First-principles data

Nb3WMo2 (Cmmm), neutral Nb vacancy (next to 6 Mo and 2 Nb), 24-atom cell, from the pure elements
functional: PET-OMat-S (machine-learned potential)
E<sub>f</sub>: 3.8 eV

monoclinic Ti<sub>10</sub>PdSb<sub>5</sub> (C2), neutral interstitial C, 32-atom cell, μ<sub>i</sub> = μ<sub>i</sub>(pure element)
functional: PET-MAD-S 1.6 (machine-learned potential)
E<sub>f</sub>: 0.8 eV

monoclinic MgCu<sub>9</sub>Sn<sub>2</sub> (C2/m), neutral vacant Cu site (site 3 of 3), 36-atom cell, μ<sub>i</sub> = μ<sub>i</sub>(pure element)
functional: GGA-PBEsol
E<sub>f</sub>: 1.0 eV

tetragonal YScRhPt (P4mm), neutral Y antisite on the Sc site, 32-atom cell, μ<sub>i</sub> = μ<sub>i</sub>(pure element)
functional: GGA-PBEsol
E<sub>f</sub>: 0.3 eV

rhombohedral Ga<sub>4</sub>BAs<sub>5</sub> (R3m), neutral vacant B site, 40-atom cell, μ<sub>i</sub> = μ<sub>i</sub>(pure element)
functional: r²SCAN
remark: doubtful
E<sub>f</sub>: 0.6 eV

tetragonal Ca<sub>2</sub>Co<sub>4</sub>Ge<sub>3</sub>P (P4mm), neutral Ge antisite on the P site, 40-atom cell, μ<sub>i</sub> = μ<sub>i</sub>(pure element)
functional: GGA-PBEsol
E<sub>f</sub>: 1.1 eV

HfRu2FeC (P4/mmm), neutral Hf vacancy, 30-atom cell, from the pure elements
functional: HSE06
remark: doubtful: it includes the strain energy of another functional's geometry
E<sub>f</sub>: 0.1 eV

hexagonal SrPt<sub>4</sub>B (P6/mmm), neutral vacant Pt site (6-fold site), 36-atom cell, μ<sub>i</sub> = μ<sub>i</sub>(pure element)
functional: r²SCAN
E<sub>f</sub>: 0.7 eV

orthorhombic WAl<sub>3</sub> (Pmm2), neutral vacant Al site (site 3 of 3), 32-atom cell, Al-rich growth conditions
functional: PET-OMat-S (machine-learned potential)
E<sub>f</sub>: 1.9 eV

triclinic Cd<sub>5</sub>Hg<sub>3</sub>Se<sub>6</sub>Te<sub>2</sub> (P1), neutral vacant Cd site (site 4 of 5), 32-atom cell, μ<sub>i</sub> = μ<sub>i</sub>(pure element)
functional: AM05
remark: doubtful: it includes the strain energy of another functional's geometry
E<sub>f</sub>: 2.8 eV

orthorhombic Ga<sub>4</sub>NPAs<sub>2</sub> (Amm2), neutral vacant As site, 32-atom cell, μ<sub>i</sub> = μ<sub>i</sub>(pure element)
functional: r2SCAN+D4
E<sub>f</sub>: 2.2 eV

hexagonal CaZn<sub>2</sub> (P6<sub>3</sub>/mmc), neutral vacant Zn site (6-fold site), 36-atom cell, Zn-rich growth conditions
functional: vdW-DF2
remark: doubtful: it includes the strain energy of another functional's geometry
E<sub>f</sub>: 1.6 eV

rhombohedral Y<sub>8</sub>Ge<sub>3</sub>TeSe<sub>4</sub> (R-3m), neutral interstitial B, 32-atom cell, μ<sub>i</sub> = μ<sub>i</sub>(pure element)
functional: r²SCAN
E<sub>f</sub>: 2.4 eV

monoclinic Ag<sub>3</sub>Al<sub>5</sub> (P2/m), neutral Al antisite on the Ag site (next to 5 Ag and 7 Al), 32-atom cell, Ag-rich growth conditions
functional: HSE06
remark: doubtful: it includes the strain energy of another functional's geometry
E<sub>f</sub>: 0.3 eV

Hf6GaBi2 (P-62m), neutral Hf vacancy (11-fold site), 27-atom cell, from the pure elements
functional: r2SCAN+SOC
remark: doubtful: it includes the strain energy of another functional's geometry
E<sub>f</sub>: 1.9 eV

monoclinic Ti<sub>6</sub>C<sub>2</sub>NO<sub>3</sub> (C2/m), neutral vacant C site, 36-atom cell, μ<sub>i</sub> = μ<sub>i</sub>(pure element)
functional: GGA-PBEsol
E<sub>f</sub>: 2.4 eV

tetragonal Sr<sub>2</sub>Pt<sub>4</sub>NiSi<sub>3</sub> (P-4m2), neutral vacant Si site (4-fold site), 30-atom cell, μ<sub>i</sub> = μ<sub>i</sub>(pure element)
functional: GGA-PBEsol
E<sub>f</sub>: 2.0 eV

MnFeB2 (Amm2), neutral Fe-on-Mn antisite, 24-atom cell, from the pure elements
functional: PET-OMat-S (machine-learned potential)
E<sub>f</sub>: 0.3 eV

monoclinic Cd<sub>5</sub>ZnS<sub>3</sub>Se<sub>3</sub> (Pm), neutral vacant Cd site (site 4 of 5), 24-atom cell, μ<sub>i</sub> = μ<sub>i</sub>(pure element)
functional: r²SCAN
E<sub>f</sub>: 4.1 eV

monoclinic In<sub>5</sub>GaP<sub>4</sub>Sb<sub>2</sub> (Cm), neutral Sb interstitial, 36-atom cell, μ<sub>i</sub> = μ<sub>i</sub>(pure element)
functional: HSE06
remark: doubtful: it includes the strain energy of another functional's geometry
E<sub>f</sub>: 2.6 eV

triclinic Sn<sub>3</sub>Si<sub>5</sub>C<sub>2</sub>Ge<sub>6</sub> (P1), neutral vacant C site (next to 4 Si), 32-atom cell, μ<sub>i</sub> = μ<sub>i</sub>(pure element)
functional: PET-OMat-S (machine-learned potential)
E<sub>f</sub>: -0.3 eV

Ti4Nb3N7 (C2/m), neutral Ti vacancy (site 2 of 2), 42-atom cell, from the pure elements
functional: MACE-MPA-0 (machine-learned potential)
E<sub>f</sub>: 2.9 eV

Sc5Sb4Se (Immm), neutral Sc interstitial, 30-atom cell, from the pure elements
functional: GGA-PBEsol
E<sub>f</sub>: 2.7 eV

monoclinic Sc<sub>2</sub>InN<sub>3</sub> (C2/c), neutral In antisite on the Sc site (site 2 of 2), 36-atom cell, μ<sub>i</sub> = μ<sub>i</sub>(pure element)
functional: PET-OMat-S (machine-learned potential)
E<sub>f</sub>: 4.6 eV